r2SCAN+rVV10 with HSE06 band edges gives Pr on As's site in orpiment (As2S3) in P21/c (site 4e at 0.1 0.31 0.23) (remark: further charges may be stable) a zero-phonon line for hole capture in charge state -1 of 2.27 eV, a relaxation energy for hole capture in charge state -1 of 0.55 eV, an average vibrational quantum for hole capture by a center of charge -1 of 22 meV, a lower limit of the Huang-Rhys parameter for hole capture at q = -1 of 25.6, a classical barrier height E<sub>b</sub> for nonradiative h⁺ capture at q = -1 of 1.34 eV and a free-to-bound emission peak (radiative hole capture, initial q = -1) of 1.72 eV.

r2SCAN+rVV10 with HSE06 band edges predicts that fluorine replacing tellurium (F<sub>Te</sub>) in ordered Sn<sub>0.125</sub>Ge<sub>0.875</sub>Te in R3m (site 9b at 0.16 0.84 0.59) (remark: further charges may be stable) has a zero-phonon line for electron capture in charge state -2 of 0.28 eV, an E<sub>rel</sub> (e⁻ capture at q = -2) of 0.24 eV, a mean phonon energy of the q → q − 1 electron-capture transition with q = -2 of 6 meV, a Huang–Rhys factor (lower bound) for electron capture in the -2 charge state of 36.8 and a configuration-coordinate crossing-point barrier for electron capture by the -2 charge state of 0.00 eV.